Calculated properties

β-Si₃N₄(0001) slab terminated by 6.0 NH₂ and 6.0 NH per square nanometer of surface, Hf atom (in Cl3H5HfN3Ti; bonded to 3 N, and to 3 N of the surface) of the adsorbed product of the step Hf-N-H* + TiCl4 → Hf-N-TiCl3* + HCl (earlier: HfCl4 binds at N-H and loses Cl as HCl, then NH3 replaces the grafted group's Cl with NH2, releasing HCl (three times)), adsorbed at an areal density of 0.67/nm² | HSE06 ΔSCF on r²SCAN+rVV10 geometries (remark: its lab check passed, but had no case like this; its calibration, in a metal, may not carry over; the product may have lower forms; less sure for a transition metal in a compound) | EB(Hf 4f7/2) (adsorbate-free surface E_vac = 0, calibrated to one experimental line): 19.51 eV